Computed values

crystal, symmetry, case, method, remark, result
CsFeI3, C2/m, -, PBEsol+DMFT, -, long-time d-shell moment in the paramagnet (maximum over sites) 3.811 μB; largest instantaneous d-electron local moment 3.841 μB
BaSrPtO3, C2/m, "substitutional selenium impurity at the oxygen site (site 2 of 3), substitution level 1/18", HSE06, -, calculated largest E_g near the Fermi energy 2.192 eV; calculated ε(lowest unoccupied) − ε(highest occupied) 2.192 eV
brownmillerite-type Sr2MnGaO5, -, "neutral interstitial copper atom, supercell of 36 atoms", HISS, -, net spin magnetic moment per cell 17 μB; max. atomic spin moment m_s 3.817 μB
L12 NbRu3, -, "substitutional lutetium impurity at the niobium site, substitution level 1/8", HSE06, doubtful, ΔE_sub 1.26 eV
SrCaMnSe3, Cmcm, "P substituting for Se (6-fold site), 1 in 18", HSE06, not the ground state, calculated largest E_g near the Fermi energy 1.646 eV; net spin magnetic moment per cell 29 μB; max. atomic spin moment m_s 4.398 μB
Ti3SiC, Cmcm, "substitutional zirconium impurity at the titanium site (14-fold site), substitution level 1/18", r2SCAN, doubtful: it includes the strain energy of another functional's geometry, ΔE_sub 0.31 eV
MoVSe4, Pm, "2D form, 1 monolayer", LDA, -, calculated band-gap energy 0.00 eV
Sr2CaP2O8, R-3m, "Ge substituting for P, 1 in 8", PBEsol, -, ΔE_sub 5.84 eV
FePd3, I4/mmm, "(100) surface, 3.8 Å film", PBEsol+DMFT, -, long-time d-shell moment in the paramagnet (maximum over sites) 3.111 μB; largest instantaneous d-electron local moment 3.198 μB
Hf5Si3, P63/mcm, "Zn substituting for Si, 1 in 12", PBEsol, -, N(E) within ~0.4 eV of E_F 0.488 states/eV per atom
Mg3AgCu2, P4/mmm, "(110) surface, 6.6 Å film", r2SCAN, -, surface energy σ 1.06 J/m^2
SrNiAgGe, P4/nmm, -, PET-OMat-S (machine-learned potential), -, elastic stiffness constant C44 16.71 GPa; VRH Poisson's ratio 0.322; polycrystalline longitudinal sound velocity 3.429 km s⁻¹; S-wave velocity of the polycrystalline material 1.756 km s⁻¹; Debye characteristic temperature from elastic data 208.0 K
La3Zn2Al, P4/mmm, "(110) surface, 7.8 Å film", BEEF-vdW, -, WF 3.31 eV
Ga6PAs2Sb3, Cm, -, r2SCAN, -, calculated largest E_g near the Fermi energy 0.314 eV; calculated ε(lowest unoccupied) − ε(highest occupied) 0.314 eV
N2S3Cl2, P21, "2D form, 3L", PET-MAD-S 1.6+D3(BJ) (machine-learned potential), -, cleavage energy E_cl 0.37 J/m^2
Pb2CdS2Se, P1, -, HSE06, -, formation energy from the elements -0.59 eV/atom